Formula	System	Theory	Result
Ge(110), with one H on each top Ge atom	etch step (*Ge)(*GeH)2GeBr + H2O(g) → (*Ge)(*GeH)GeBr(OH) + *GeH2 (H2O breaking the Ge-Ge chain bond), 1.36 nm² cell	r2SCAN+rVV10	difference in outward supercell dipole between the transition state and the starting surface (TS minus surface) 0.18 e Å; Hirshfeld (stockholder) charge of the reacting oxygen atom in the activated complex -0.19 e; Hirshfeld (stockholder) charge of the reacting hydrogen atom in the activated complex 0.03 e; μ⊥(products adsorbed) − μ⊥(initial surface) per cell, positive toward the vacuum 0.07 e Å
hydroxylated monoclinic HfO2(001), with 7.6 bridging OH per nm²	reaction O-AlMe2* + H2O → O-AlMe(OH)* + CH4 (co-reactant's ligand exchange; following O-H* + AlMe3 → O-AlMe2* + CH4; the grafted Al is bonded to two O and one OH of the surface), A_cell = 1.06 nm²	r2SCAN+rVV10	Δμz per cell (z outward, surface after the step minus surface before, any gaseous product removed) 0.00 e Å